Calculated properties

DFT-r2SCAN gives P at the Mo(001)/TiN(001) coincidence interface (one impurity atom per 0.79 nm², near-coincidence match of 8:9 surface cells, in-plane rotation 45°, misfit accommodated by straining TiN -0.7% and -0.7%) (remark: not checked against measurements; an idealized interface, with no sites tried inside the TiN) a surface segregation energy, substitutional solute in bulk Mo to the Mo fracture surface, negative if bound of -3.56 eV.